Computed values

## GaMg$_{2}$Ge (space group R3m, #160)
HSE06 results
remark: doubtful: it includes the strain energy of another functional's geometry
energy of formation: 0.06 eV/atom

## Y3Sc2AlN6 (space group Cmmm)
PET-OMAD-S (machine-learned potential) results
lowest optical phonon at the zone centre (negative if imaginary): -286.4 cm⁻¹

## Sc$_{2}$HfCdC (space group P4/mmm, #123), at the lattice parameters of Sc$_{2}$HfInC
r2SCAN results
density of states within about 0.2 eV of the Fermi level: 0.460 states/eV per atom

## Mg$_{2}$BeCd$_{3}$Te$_{6}$ (space group P3m1, #156)
LDA results
remark: doubtful: it includes the strain energy of another functional's geometry
energy of formation: -0.45 eV/atom

## Na$_{2}$MgZrTe$_{4}$ (space group P2/m, #10)
PBEsol results
lowest optical phonon at the zone centre (negative if imaginary): 27.72 cm⁻¹

## ordered InP$_{0.8}$Sb$_{0.2}$ (space group Imm2, #44)
PET-OMAD-S (machine-learned potential) results
bulk modulus: 59 GPa

## lithium hexahydridoplatinate(IV) (space group Fm-3m, #225), (001) in-plane biaxial strain of +3.6%, no out-of-plane cell relaxation
optB88-vdW results
energy relative to the unstrained cell: 5.179 meV/atom
mean in-plane stress, positive in tension: 2.549 GPa

## ordered ZnSe$_{0.5}$Te$_{0.5}$ (space group R3m, #160)
GW (G0W0@HSE06) results
theoretical smallest direct gap: 1.967 eV
measured: ZnSe0.5Te0.5 (alloy, F-43m): band gap 2.12 eV